Computed values

formula  symmetry  functional  real dielectric function ε1(633 nm)  ε″(633 nm)
La2C2S  C2/c  r2SCAN meta-GGA  -4.0  5.8
hexagonal Bi3OTe3  P63/m  r2SCAN+rVV10  17  9.2
orthorhombic BiGaLa4N  Cmcm  r2SCAN+rVV10  2.6  12
Y3Rh7Si4  C2/m  r2SCAN meta-GGA  -0.20  23
tetragonal Ga3ZnAg4La2  P-4m2  r2SCAN meta-GGA  -7.9  14
tetragonal ZnNi9V2  P4/mmm  r2SCAN meta-GGA  -11  44
tetragonal InPtRhHf  I-4m2  r2SCAN meta-GGA  12  24
tetragonal IrPaLi  P4/nmm  r2SCAN meta-GGA  7.9  13
tetragonal AlZnV2  P4/mmm  r2SCAN meta-GGA  13  26
cubic Fe4VY  F-43m  r2SCAN meta-GGA  -8.3  28
monoclinic Bi4Sc2Sr3  C2/m  r2SCAN+rVV10  10  8.2
monoclinic Pd3La2Ge2  C2/m  r2SCAN meta-GGA  0.42  18
trigonal Zn2Pd2ScLa  P-3m1  r2SCAN meta-GGA  -6.6  10
monoclinic Y6AsTe5  C2/m  r2SCAN+rVV10  -0.03  3.6
orthorhombic In3Pt  Cmcm  r2SCAN meta-GGA  -18  30
La2Ni4InAl  P-3m1  r2SCAN meta-GGA  -4.1  19